Computed values

When unstrained InP (F-43m) is measured, the hole mass is 0.64 m_e, the shear modulus is 33 GPa and the Young's modulus is 86 GPa. PBEsol predicts that zinc-blende InP (F-43m) (-3% uniaxial strain along [001]) has an orientationally averaged effective hole mass (harmonic average) of 0.102 m_0, a shear modulus (VRH average) of 32.00 GPa, a Hill-averaged Young's modulus of 83.22 GPa, a strain energy of 4.020 meV atom⁻¹ and a σ (uniaxial, tension positive) of -1.615 GPa.
r2SCAN predicts that B1 LiCl (remark: doubtful) has an orientationally averaged effective hole mass (harmonic average) of 1.144 m_0.
In experiments on KCl (Fm-3m) at ambient pressure, the shear modulus is 9.3 GPa, the Young's modulus is 24.1 GPa and the C11 is 40.9 GPa (single crystal, 298 K). In experiments on KCl (sylvite, Fm-3m) at ambient pressure, the C12 is 7.05 GPa (single crystal, 298 K). LDA gives rocksalt KCl (under an applied pressure of 8 GPa) an orientationally averaged effective hole mass (harmonic average) of 1.039 m_0, a shear modulus (VRH average) of 15.03 GPa, a Hill-averaged Young's modulus of 41.65 GPa, a C11 of 151.6 GPa and a C12 of 15.26 GPa.
PBE predicts that BaFBr (P4/nmm) (on the lattice of BaFCl) has an orientationally averaged effective hole mass (harmonic average) of 1.131 m_0.
MS2 gives B1 SrSe (+0.75% uniaxial strain parallel to [001]) an orientationally averaged effective hole mass (harmonic average) of 0.486 m_0, a strain energy of 0.385 meV atom⁻¹ and a σ (uniaxial, tension positive) of 0.726 GPa.
PBE+D3(BJ) gives antifluorite Rb2S (Fm-3m) (-1.6% biaxial strain in the (001) plane) (remark: doubtful) an orientationally averaged effective hole mass (harmonic average) of 2.500 m_0.
In experiments on ZnSe (F-43m) at ambient pressure, the hole mass is 0.6 m_e (density-of-states). GLLB-SC predicts that zincblende ZnSe (under an applied pressure of 0.5 GPa) has an orientationally averaged effective hole mass (harmonic average) of 0.275 m_0.
AM05 predicts that γ-Mg₂GeO₄ (+1.5% (001) biaxial strain) (remark: doubtful) has an orientationally averaged effective hole mass (harmonic average) of 0.899 m_0.